Mg3TeSe2(22-1) surface [Cc]; r2SCAN+rVV10; surface energy: 0.69 J/m²
MnZnCl4(100) surface [P21/c]; r2SCAN+U+rVV10; surface energy: 0.30 J/m²
Sn4CoLa2(113) surface [Amm2]; r2SCAN meta-GGA; surface energy: 0.84 J/m²
Be3Ni4Si(0001) surface [R-3m], spin polarisation off; r2SCAN meta-GGA; surface energy: 2.38 J/m²
NbCl4(31-1) surface [C2/m]; r2SCAN+rVV10; surface energy: 0.23 J/m²
Co3MnSi4(01-12) surface [R3]; r2SCAN meta-GGA; surface energy: 1.92 J/m²
CuNbGe(001) surface [P4/nmm]; r2SCAN meta-GGA; surface energy: 1.76 J/m²
In3NiCa(112) surface [Pnma], spin polarisation off; r2SCAN meta-GGA; surface energy: 0.88 J/m²
CuPd3Sc4(103) surface [P4/mmm]; r2SCAN meta-GGA (remark: perhaps lowered by a distortion); surface energy: 1.44 J/m²
Sn7Ni2Ca3(110) surface [Cmmm], spin polarisation off; r2SCAN+rVV10; surface energy: 0.85 J/m²
ZnAg2SiO4(011) surface [Pc]; r2SCAN meta-GGA; surface energy: 0.69 J/m²
Sc2Ti2O7 [C2/c], (221) surface; r2SCAN+U+rVV10; surface energy: 1.13 J/m²
BaGe6N8 [Imm2], (301) surface; r2SCAN meta-GGA; surface energy: 1.49 J/m²
Nb2ThCaO8(10-1) surface [C2]; r2SCAN meta-GGA; surface energy: 1.28 J/m²
InZnAgSe3(105) surface [I-42d]; r2SCAN meta-GGA; surface energy: 0.38 J/m²
Y2In [P63/mmc], (10-10) surface; r2SCAN+rVV10; surface energy: 1.29 J/m²